Calculated properties

r2SCAN+rVV10 shifted to the HSE06 gap predicts that C5H5NIBr (P-1, no. 2) has a refractive index at 589 nm (at 43° from a) of 1.70, a refractive index at 589 nm (at 19° from b) of 2.02 and a refractive index at 589 nm (at 29° from c) of 2.21. r2SCAN shifted to the HSE06 gap gives Cr2RuSe4 (P-1, no. 2) a refractive index at 589 nm (at 6° from b) of 3.57, a refractive index at 589 nm (at 26° from a) of 3.65 and a refractive index at 589 nm (at 29° from c) of 4.03. r2SCAN shifted to the HSE06 gap predicts that rubidium cobalticyanide (P21/c, no. 14) has a refractive index at 589 nm (along b) of 1.59, a refractive index at 589 nm (at 14° from c) of 1.60 and a refractive index at 589 nm (at 32° from a) of 1.60. r2SCAN shifted to the HSE06 gap + spin-orbit coupling predicts that Bi2S2ICl (Pmm2, no. 25) has a refractive index at 589 nm (along a) of 3.88, a refractive index at 589 nm (along b) of 4.87 and a refractive index at 589 nm (along c) of 3.39. r2SCAN+rVV10 shifted to the HSE06 gap gives C6H6N2O4S (P21, no. 4) a refractive index at 589 nm (at 28° from c) of 1.53, a refractive index at 589 nm (along b) of 1.94 and a refractive index at 589 nm (at 47° from a) of 1.96. r2SCAN shifted to the HSE06 gap predicts that Ba3InAl2O8 (C2/m, no. 12) has a refractive index at 589 nm (along b) of 1.84, a refractive index at 589 nm (at 15° from c) of 1.93 and a refractive index at 589 nm (at 18° from a) of 2.41. r2SCAN shifted to the HSE06 gap predicts that Pb2IF3 (Cmcm) has a refractive index at 589 nm (along a) of 2.14, a refractive index at 589 nm (along b) of 2.03 and a refractive index at 589 nm (along c) of 2.12. r2SCAN+rVV10 shifted to the HSE06 gap predicts that Tl2UGeS4 (P2/m, no. 10) has a refractive index at 589 nm (nearly perpendicular to the ab plane) of 3.13, a refractive index at 589 nm (at 7° from a) of 3.21 and a refractive index at 589 nm (along b) of 3.43.